DFT results

At the r2SCAN+rVV10 level, Ag2HgSiTeSe3 (space group Cm) shows an electron density-of-states effective mass of 0.11 m₀, a conduction band effective density of states N_c at 300 K of 9.4e+17 per cm³, an energy distance from the lowest conduction band to the next of 1.70 eV, a hole effective mass of 0.79 m₀, a hole density-of-states effective mass of 1.8 m₀ and a N_V (300 K) of 6.1e+19 per cm³.
According to r2SCAN, BaMg2InGe (space group I4mm) has a closest In–Ge contact distance of 2.77 Å, a closest Mg–Ge contact distance of 2.82 Å and a closest Ba–Ge contact distance of 3.60 Å.
According to r2SCAN, SrRhPt2Ga4 (space group R-3m) has a mean Sr Bader volume of 20.2 Å^3, a mean Rh Bader volume of 15.9 Å^3, a mean Pt Bader volume of 23.6 Å^3 and a mean Ga Bader volume of 15.8 Å^3.
At the r2SCAN+rVV10 level, NaPuBr6 (space group R-3) shows a hole effective mass m_h* in the (001) plane of 6.7 m₀ and a hole eff. mass (c direction) of 5.0 m₀.
At the r2SCAN+U level, Sr2NbVO6 (space group I4/m) shows a strontium electric field gradient (V_zz) of -2.53 ×10²¹ V/m², a η_Q(Sr) of 0.00, a Sr NQCC (absolute value) of 18.7 MHz, a maximum strontium nuclear quadrupole resonance (NQR) frequency of 3.11 MHz, a niobium electric field gradient (V_zz) of -2.06 ×10²¹ V/m² and a η_Q(Nb) of 0.00.
According to r2SCAN, SrPd2Si2 (space group Fddd) has a Pd NQCC (absolute value) of 73.2 MHz, a maximum palladium nuclear quadrupole resonance (NQR) frequency of 19.7 MHz, a silicon electric field gradient (V_zz) of 5.36 ×10²¹ V/m² and a η_Q(Si) of 0.31.
At the r2SCAN level, Na4CuAuAs2 (space group C2/m) shows a calculated lowest direct bandgap including spin-orbit interaction of 0.75 eV.
According to r2SCAN+rVV10, W2MoSe2S4 (space group P3m1) has an ab-plane effective electron mass of 0.44 m₀.
At the r2SCAN level, ZrTa2C2 (space group Immm) shows a ΔH_f of -0.77 eV per atom.
At the r2SCAN level, CaPd2Ga2 (space group I4/mmm) shows an imaginary dielectric function ε_2 (interband only) at 3 eV of 6.1 and an imaginary dielectric function ε_2 (interband only) at 5 eV of 6.3.
According to r2SCAN, CaTaNb2O8 (space group Cmmm) has a density of states at the Fermi energy of 0.030 per eV per atom.
According to r2SCAN, Ca2CuAg (space group Amm2) has a stiffness coefficient c44 of 20.7 GPa, a stiffness coefficient c55 of 23.6 GPa and a stiffness coefficient c66 of 21.7 GPa.
At the r2SCAN level, La3BiO4Se3 (space group Amm2) shows an electron occupation of the 6p subshell per bismuth atom of 1.4, an occupied Bi 6p band center relative to the valence band maximum of -4.46 eV, an electron occupation of the 2p subshell per oxygen atom of 4.8, an occupied O 2p band center relative to the valence band maximum of -3.24 eV, an electron occupation of the 4p subshell per selenium atom of 4.5 and an occupied Se 4p band center relative to the valence band maximum of -2.05 eV.
According to r2SCAN, MgNi6Ga5 (space group Cmmm) has an optical absorption per unit volume of a small spherical particle in water between 400 and 700 nm of 23 μm²/μm³ and an optical absorption per unit volume of a small spherical particle in water between 700 and 1350 nm of 8.7 μm²/μm³.
According to r2SCAN, Gd2NpN4 (space group Pbam) has an electron density-of-states effective mass of 2.8 m₀, a conduction band effective density of states N_c at 300 K of 1.2e+20 per cm³, a separation between the lowest conduction band and the next one of the same spin of 0.00 eV, a hole effective mass of 7.6 m₀, a hole density-of-states effective mass of 8.4 m₀ and a N_V (300 K) of 6.1e+20 per cm³.
At the r2SCAN level, Sr2Pt (space group Fm-3m) shows a real part ε_1 of the complex permittivity for 633 nm light of -11 and an imaginary part of the dielectric constant at a wavelength of 633 nm of 14.
According to r2SCAN, Mo2Ga (space group I4/mmm) has a color coordinate L* of 77, a CIELAB a* (+ red, − green) of 0.00, a b* value of -2 and a C* (CIELAB color) of 2.
At the r2SCAN+SOC level, CsK2CuO2 (space group I4/mmm) shows a hole-band spin splitting of 0.00 meV, a VB spin-splitting coefficient α of 0.00 eV Å, a conduction-electron spin splitting of 0.00 meV and a spin-splitting parameter α of the conduction band of 0.00 eV Å.
At the r2SCAN level, Rh6IrCu (space group C2/m) shows an electron occupation of the 4d subshell per rhodium atom of 8.2, a DOS-weighted average of E − E_F over occupied Rh 4d states of -3.08 eV, an electron occupation of the 5d subshell per iridium atom of 7.8, a DOS-weighted average of E − E_F over occupied Ir 5d states of -3.72 eV, an electron occupation of the 3d subshell per copper atom of 9.7 and a DOS-weighted average of E − E_F over occupied Cu 3d states of -2.68 eV.
At the r2SCAN+SOC level, C9H10O2 (space group P21) shows a hole-band spin splitting of 0.00 meV and a conduction-electron spin splitting of 0.00 meV.
According to GW (G0W0@r2SCAN), monazite-type anhydrous calcium sulfate (space group P21/c) has a calculated E_g of 9.77 eV.
At the r2SCAN level, BaAu4Al8Si (space group I4/mmm) shows an optical absorption per unit volume of a small spherical particle in water between 400 and 700 nm of 17 μm²/μm³ and an optical absorption per unit volume of a small spherical particle in water between 700 and 1350 nm of 7.7 μm²/μm³.
According to r2SCAN, Mg2TcN3 (space group P-1) has a V/N of 11.6 Å3/atom.
At the r2SCAN level, LaPdZnSi2 (space group I-4m2) shows a ħω_p (intraband, unscreened) of 4.29 eV, a minimum Drude plasma frequency over polarization directions of 3.95 eV, a ħω of the lowest plasmon of 15.10 eV, an interband absorption onset energy of 0.51 eV, a solar energy absorption of an opaque layer of 47 % and a VLT (10 nm film) of 26 %.